Computed values

Q: What does rev-vdW-DF2 give for SiHCl2 on Ir(111)?
A: The nearest surface Ir distance from adsorbate Si is 2.29 Å, the nearest surface Ir distance from adsorbate Cl is 2.50 Å, the r_max(Cl–Si), adsorbate-internal bonds is 2.22 Å and the adsorbate Si–H bond length is 1.49 Å.

Q: What does rev-vdW-DF2 give for SiHCl2 adsorbed on Si-terminated IrSi(011) (axes b < a < c) (remark: some starts fell apart, so it may be short-lived)?
A: The nearest surface Ir distance from adsorbate Si is 2.30 Å, the nearest surface Ir distance from adsorbate H is 1.77 Å, the nearest surface Si distance from adsorbate Cl is 2.58 Å, the r_max(Cl–Si), adsorbate-internal bonds is 2.19 Å and the adsorbate Si–H bond length is 1.72 Å.